First-principles data

We ran PET-OMat-S (machine-learned potential) on AgPd2Hf (P4/mmm) and found that its ΔE_f is -0.57 eV/atom. We ran r2SCAN+rVV10 on Sr substituting for Ba in BaAg2BiAs (P4/nmm) (1 in 8) and found that its substitution energy is 0.41 eV. We ran PBEsol on a NiTiGe2(100) slab (P4/nmm) (3.7 Å thick) and found that its D(E) averaged from about 0.2 eV below to about 0.2 eV above E_F is 0.972 states/eV per atom. We ran SOGGA on a Ni2PtRu3(100) slab (Pmma) (7.4 Å thick) (remark: doubtful: it includes the strain energy of another functional's geometry) and found that its surface energy per unit area is 2.95 J/m^2. When a neutral Mo vacancy defect in Al4MoTi (I-4m2) (48-atom supercell, referenced to the pure elements) is calculated with HSE06 (remark: doubtful: it includes the strain energy of another functional's geometry), the formation energy is 0.31 eV. We ran EAM (force field) on a Ni2PtCo3Fe4(110) slab (P4mm) (4.0 Å thick) and found that its surface energy per unit area is 1.93 J/m^2. We ran r2SCAN on a Nb3C2(0001) slab (R-3c) (12.5 Å thick) and found that its mean nearest-neighbor separation is 2.126 angstrom, its vertical distance between the film's topmost and bottommost nuclei is 11.66 angstrom and its minimum atomic pair distance r_min is 2.029 angstrom. When Al2Ag2PtPdY6Mg6 (P-6) is calculated with SevenNet-0 (machine-learned potential), the single-crystal elastic constant C44 is 18.58 GPa, the frequency of the highest optical mode at Γ in the computed cell is 225.3 cm^-1, the energy relative to the composition-weighted average of Mg3Y3PtAgAl and Mg3Y3PdAgAl in their P-6 forms is 0.642 meV per atom, the polycrystalline Poisson's ratio ν (Hill average) is 0.377, the polycrystalline longitudinal sound velocity is 3.748 km/s and the transverse elastic wave velocity in the polycrystal is 1.668 km/s. When GaAlAgPd6 (Fmm2) is calculated with LDA (VWN), the D(E) averaged from about 0.4 eV below to about 0.4 eV above E_F is 0.382 states/eV per atom. We ran mBEEF on Sc2Au6In (C2/m) and found that its D(E) averaged from about 0.2 eV below to about 0.2 eV above E_F is 0.362 states/eV per atom. We ran PBEsol on BiSnAg8Ba4As6 (I-42m) and found that its ΔE_f is -0.50 eV/atom. We ran PBEsol on the (001) surface of La2GaN3 (C2/c) (17.8 Å film) and found that its surface energy per unit area is 1.34 J/m^2.